Compound, Symmetry, Case, Theory, Remark, Result
MgO, -, "(B_Mg + F_O) complex, charge -1, C1 but nearly Cs symmetry, local vibrational mode: the only one, mainly a stretch of O-B", PBEsol at r2SCAN's lattice, "its lab check passed, but had no case like this", harmonic frequency 988 cm^-1
MgSiO3 (amorphous), -, one He atom, transition-state theory on r2SCAN on r2SCAN+rVV10 geometries, not checked against measurements; a learned potential made the glass; uncertain by an order of magnitude or more; a real film may be far more permeable, "log10 P (P in mol m⁻¹ s⁻¹ Pa⁻¹, dilute gas, 25 °C, median of 5 cells) -31.9; log10 P (P in mol m⁻¹ s⁻¹ Pa⁻¹, dilute gas, 200 °C, median of 5 cells) -25.1; log10 P (P in mol m⁻¹ s⁻¹ Pa⁻¹, dilute gas, 400 °C, median of 5 cells) -21.6; log10 P (P in mol m⁻¹ s⁻¹ Pa⁻¹, dilute gas, 900 °C, median of 5 cells) -18.1"
amorphous SiO2 capped with amorphous Al2O3, -, O atom (bonded to 3 Al at 1.74 to 1.85 Å; 4.5 Å from the defect's centre; 5.3 Å into the amorphous Al2O3 from the interface) at an O vacancy (charge 0; 3.7 Å into the amorphous Al2O3 from the interface) in a stack, r2SCAN ΔSCF on HSE06 geometries, atoms' shifts narrowly missed their lab check; one small model of the interface, change in the same atom's O 1s binding energy on introducing the defect -0.02 eV
Ir diffusion in bulk hcp Ru, -, -, r²SCAN, this method missed its lab check, "excess energy of Ir on a substitutional site over the most favorable Ir configuration there 0.00 eV; relative energy of the substitutional Ir–vacancy pair on Ru sites, referenced to the most stable Ir state there 2.78 eV"
(110)-oriented InP with a clean surface, -, "etch step CHF3(g) → CHF2 (on 1 P) + F (on 1 In) (CHF3 breaking its C-F bond), in-plane supercell area: 1.47 nm2", r2SCAN+rVV10, -, "r(F-C) at the TS, bond broken 1.93 angstrom; lower bound on the barrier's imaginary frequency along the reaction coordinate at the transition state 555 cm^-1"
hexagonal BN, -, "(Al_B + N_B) complex, at the measured lattice, charge -1, spin 1/2, about C1 symmetry, nucleus: N with 3 B at 1.43 to 1.48 Å, 1.48 Å from the atom with the most spin, the lower in isotropic coupling's size of 2 such", HSE06, "this charge is never the stable one; a lower, rearranged state exists", ¹⁴N Fermi contact hyperfine constant 9.88 MHz; ¹⁴N anisotropic hyperfine constant b (A∥ = a + 2b) 2.17 MHz; ¹⁴N NQCC -0.56 MHz; asymmetry parameter η 0.75; net spin within the atom's Voronoi cell 0.045 electrons; s-projected spin magnetization within the atom's PAW sphere 0.003 electrons
GeSe (amorphous), -, "reaction Ge-Ge + HF → Ge-F + H-Ge of one molecule with one Ge-Ge bond, minimum over the sampled bonds of this type", rev-vdW-DF2 on r2SCAN+rVV10 geometries, the same calculation in r2SCAN+rVV10 missed its lab check on reaction energies; a learned potential made the glass, energy of the product minus that of the free molecule plus the empty glass -0.20 eV
hydroxyl-terminated monoclinic HfO2(-111) with 2.3 terminal and 2.3 bridged OH per nm², -, "band of the O-H stretch of OH bonded to two Hf (one mode per cell) at the reacting site before the step O-MoF5* + H2O → O-MoF4(OH)* + HF (earlier: MoF6 binds at O-H and loses F as HF), slab model with a cell area of 1.3 nm²", PBEsol, "not checked against measurements; other bonds also changed, which the equation doesn't show", infrared intensity per cell for polarization perpendicular to the surface 39 km/mol
layered hexagonal Al0.67Sc0.33N (layers constrained to be planar) co-doped with 8.33% Zn on the cation sublattice and 8.33% O on the anion sublattice, -, "zero external stress, random alloy modelled by one Al28Sc16Zn4N44O4 SQS", PBEsol, not checked against measurements, energy relative to the wurtzite phase 57.1 meV per formula unit
HfZrO4, "P21, No. 4", "K_Hf defect, atomically ordered alloy", r²SCAN, -, "shortest K–O bond length, q = -2 2.29 angstrom; displacement of K from the lattice site in charge state -2 0.16 angstrom"
amorphous ternary oxide containing indium and gallium in a mole ratio of 1 to 2, -, "In atom (neighbours O at 2.04, 2.12, 2.15 and 2.30 Å; H at 1.81 Å; nearest metal Ga at 3.25 Å; 1.81 Å from the defect) at interstitial H (charge -1; as H on metal; nearest metals In at 1.8 Å, In at 1.9 Å, Ga at 2.6 Å, Ga at 3.0 Å and Ga at 3.1 Å)", LAK ΔSCF on r2SCAN geometries, "not checked against measurements; a learned potential made the glass; usually not the lowest form at this charge; includes a lasting rearrangement of the glass; without the cell's charged background, about 0.2 eV higher per unit of positive charge", In 3d binding energy relative to the average for indium in the defect-free film 0.09 eV
gaseous Zn(tBu), -, name: (tert-butyl)zinc, G0W0@ωB97X-D3(BJ)//ωB97X-D3(BJ), not checked against measurements, "E_B of occupied level 1 (numbered from the HOMO, degenerate levels grouped) 6.8 eV; E_B of occupied level 2 (numbered from the HOMO, degenerate levels grouped) 8.8 eV; E_B of occupied level 3 (numbered from the HOMO, degenerate levels grouped) 9.8 eV; E_B of occupied level 4 (numbered from the HOMO, degenerate levels grouped) 11.9 eV; E_B of occupied level 5 (numbered from the HOMO, degenerate levels grouped) 13.2 eV; E_B of occupied level 6 (numbered from the HOMO, degenerate levels grouped) 13.6 eV"
"Hf0.25Zr0.75O2 in the tetragonal P42/nmc structure with Mg replacing 3.12% of the cations, charge-balanced by vacancies on 1.56% of the O sites", -, "zero external stress, random alloy modelled by one Zr24Hf7MgO63 SQS", LDA, not checked against measurements, shortest axis of the pseudocubic unit cell 5.023 angstrom; middle pseudocubic lattice parameter 5.023 angstrom; longest pseudocubic lattice parameter 5.095 angstrom
polar orthorhombic Pca21 phase of Hf0.5Zr0.5O2 codoped with nitrogen on 3.12% and fluorine on 3.12% of the anion sites, -, "zero external stress, random alloy modelled by one Hf16Zr16O60N2F2 SQS", LDA, not checked against measurements, one third of the trace of the optical dielectric tensor 5.36
baddeleyite (ZrO2), -, "(La_Zr + H_i) complex, charge -2, atom: Zr with 7 O at 1.99 to 2.33 Å and 1 H at 2.10 Å, 2.1 Å from the defect", HSE06 ΔSCF on r2SCAN geometries, "such values missed their lab check, which had only other elements", Zr 3d BE shift vs. pristine crystal -0.73 eV
GaN, -, "(Ca_Ga + S_N) complex, charge +1, spin 1/2, about Cs symmetry, nucleus: Ga with 4 N at 1.93 to 1.95 Å, 4.64 Å from the atom with the most spin, mean of 2 alike", r2SCAN on HSE06 geometries, the isotropic part lacks core polarization; in a test radical the isotropic part was over 25% off the all-electron value, ⁶⁹Ga isotropic hyperfine coupling -10.8 MHz; dipolar hyperfine coupling T(⁶⁹Ga) (A∥ = A_iso + 2T) 3.27 MHz
reaction in which H2O2 oxidizes the Si-Si bond of the silicon model cluster Si(OH)3-Si(SiH3)3 in water, -, "1 M etchant, +3 explicit H2O, multi-step oxidation", r2SCAN-D4/SMD//B3LYP-D4, this method missed its lab check, "Gibbs energy change ΔG for forming the prereaction complex from the separated reactants at 25 °C 12.2 kJ mol⁻¹; G(adduct intermediate) − G(separated reactants) at 25 °C 66.4 kJ mol⁻¹; ΔG(TS2) vs. separated reactants (Si–O forming, Si–Si and O–O breaking, 2 H transfers, 25 °C) 49.0 kJ mol⁻¹; ΔG(separated reactants → product complex) at 25 °C -495.0 kJ mol⁻¹"
interfacial Si dangling bond with two Si and one Ge neighbours at HfO2/SiO2 on Si0.5Ge0.5(001) coherently strained to Si, -, "0.5 Å into the Si0.5Ge0.5 from interface 1, the upper (001) face of Si0.5Ge0.5 against SiO2, total charge 0, reaction: Si-H → bare Si + H in a nearby bond", HSE06, one path at one site in one model; the products have a lower arrangement; this method missed its lab check, reverse reaction barrier 0.67 eV; total-energy change from initial to final state 1.87 eV
Ge(111) covered by 1 ML F (one per top Ge atom), -, "etch step Br2(g) → Br (on a further Ge) + Br (on the site's own Ge), with the surface's Ge-Ge and Ge-Ge (the named bond) parted (the first reaction of Br2 near the Ge-Ge back bond of (*Ge)2GeF2; once the site has reacted with 1 F2), in-plane supercell area: 1.25 nm2", r2SCAN+rVV10, not checked against measurements; an adsorbed atom starts beneath the surface, "pre-reaction adsorption energy, negative for a bound state -0.31 eV; reaction energy ΔE_r from the isolated reactants to the product -0.84 eV"
gaseous Ti(GeH2Cl)Cl3, -, -, ωB97X-D3(BJ), -, molecular dipole moment 3.23 D
zinc blende AlN co-doped with 8.33% Ga and 8.33% La on the cation sites, -, "zero external stress, random alloy modelled by one Al40Ga4La4N48 SQS", HSE06 on r2SCAN+rVV10 geometries, not checked against measurements, energy relative to the wurtzite phase 48.8 meV per formula unit
an O vacancy with added N near the interface of amorphous Al2O3 on amorphous InGaZn4O7, -, 1.0 Å into the amorphous InGaZn4O7 from interface 1, HSE06, one site in one model; a metastable level; a nearby site is lower; a lower state of another sort isn't counted; includes a wider rearrangement of the stack; an unsure charge correction; this method missed its lab check, (+5/+4) charge transition level above the VBM of amorphous InGaZn4O7 1.20 eV
TiSi, Pnma, "Fe migration by the vacancy mechanism, on Ti's site, paired with a vacancy of Ti, axes b < c < a", RPBE on r2SCAN geometries, not checked against measurements, "E_b(solute–vacancy), with E_b > 0 for attraction 0.29 eV"
"o-phase Hf0.5Zr0.5O2 MIM stack (TiN(111) electrodes, O excess of 5.6 atoms nm⁻²)", -, Ti atom (bonded to 3 O at 2.04 to 2.20 Å and 3 N at 2.07 to 2.14 Å; bonded to the added O; in the electrode's outer plane that the polarization points away from) at interstitial O (1.5 Å into the orthorhombic Hf0.5Zr0.5O2 from the electrode's outer plane that the polarization points away from) in a stack, LAK ΔSCF on r2SCAN geometries, atoms' shifts narrowly missed their lab check; one small model of the interface; the oxide has a head-to-head domain wall; includes a wider rearrangement of the stack; atoms move off their sites, "Ti 2p3/2 XPS peak position in binding energy (E_F = 0, calibrated to one measured peak) 455.09 eV; E_B(Ti 2p) − mean E_B(Ti 2p, defect-free electrode interior) 0.07 eV"